Simulation summary

cleavage of the Si–O bond by HF in water for the Si(GeH$_{3}$)$_{3}$-OH cluster model of SiGe, 3 additional explicit water molecules, 1 M etchant, associative mechanism by PBE0-D3(BJ)/SMD//B3LYP-D4 (remark: this method missed its lab check; the change with temperature is unreliable) → common logarithm of the transition-state theory (TST) rate per bond per second in 1 molar etchant at 80 °C 1.8
GeH(GeH$_{3}$)$_{2}$-GeH$_{3}$ + F⁻ + NH$_{4}$⁺ in water, Ge-Ge bond cleavage (cluster model of germanium), 3 additional explicit water molecules, 1 M preassociated etchant, direct pathway without adduct formation by ωB97M-V/C-PCM//B3LYP-D4 (remark: this method missed its lab check; the change with temperature is unreliable; ωB97M-V's barriers for Ge and SiGe are far above those from measured etch rates) → per-bond log10 TST rate (rate in s⁻¹) for 1 M preassociated etchant at T = 80 °C -11.4
Ge-Ge bond oxidation of Ge(GeH$_{3}$)$_{3}$-GeH$_{3}$ (germanium cluster model) by H$_{2}$O$_{2}$ with HCl in aqueous solution, 3 extra waters included explicitly, relative to the preassociated etchant at 1 M, single-step oxidation path by r²SCAN-D4/SMD//B3LYP-D4 (remark: this method missed its lab check; the change with temperature is unreliable; ωB97M-V's barriers for Ge and SiGe are far above those from measured etch rates) → per-bond log10 TST rate (rate in s⁻¹) for 1 M preassociated etchant at T = 80 °C -2.4
Si–N bond cleavage in SiF$_{3}$-NHBH$_{2}$ (a cluster model of SiBN) by OH⁻ in aqueous solution, 3 additional explicit water molecules, 1 M etchant, associative mechanism by PBE0-D3(BJ)/SMD//B3LYP-D4 (remark: this method missed its lab check; the change with temperature is unreliable; ωB97M-V's Si-N barriers are far below those from measured etch rates) → common logarithm of the transition-state theory (TST) rate per bond per second in 1 molar etchant at 80 °C -0.5
the aqueous cleavage of the Ge-Ge bond of Ge(GeH3)2F-GeH3 (a cluster model of germanium) by OH⁻, 3 further explicit waters, etchant at 1 mol/L, associative path by LC-ωPBE-D3(BJ)/SMD//B3LYP-D4 (remark: this method missed its lab check; the change with temperature is unreliable; ωB97M-V's barriers for Ge and SiGe are far above those from measured etch rates) → common logarithm of the transition-state theory (TST) rate per bond per second in 1 molar etchant at 80 °C -2.6
aqueous cleavage of the Hf-O bond in Hf(OH)$_{3}$-OZr(OH)$_{3}$ (cluster model of doped or mixed HfO$_{2}$) by HF$_{2}$⁻, 3 additional explicit water molecules, 1 M etchant, pathway in which the metal first binds the incoming group by r²SCAN-D4/SMD//B3LYP-D4 (remark: this method missed its lab check; the change with temperature is unreliable; the metal has fewer neighbors than in many solids, so may react far more easily than its film; the metal may hold too few waters; ωB97M-V's barriers on metals are below measured ones; forms with a further bridge, which can be much lower, were left out) → common logarithm of the transition-state theory (TST) rate per bond per second in 1 molar etchant at 80 °C 5.5
the aqueous cleavage of the Si-O bond of SiH-O at a corner of the cage Si4O6, whose other corners bear H (a cluster model of hydrogen silsesquioxane) by F⁻, 3 further explicit waters, etchant at 1 mol/L, associative path by ωB97M-V/C-PCM//B3LYP-D4 (remark: this method missed its lab check; rough, as its top isn't a saddle) → common logarithm of the transition-state theory (TST) rate per bond per second in 1 molar etchant at 25 °C 5.3
cleavage of the Ga–O bond by HCl in water for the Ga(OH)F(H$_{2}$O)-OGa(OH)$_{2}$(H$_{2}$O) cluster model of Ga$_{2}$O$_{3}$, explicit solvation by 3 extra waters, 1 molar etchant in preassociated form, bond from metal to entering group formed first by LC-ωPBE-D3(BJ)/SMD//B3LYP-D4 (remark: this method missed its lab check; the metal has fewer neighbors than in many solids, so may react far more easily than its film; the metal may hold too few waters; ωB97M-V's barriers on metals are below measured ones; forms with a further bridge, which can be much lower, were left out) → per-bond log10 TST rate (rate in s⁻¹) for 1 M preassociated etchant at T = 25 °C 4.5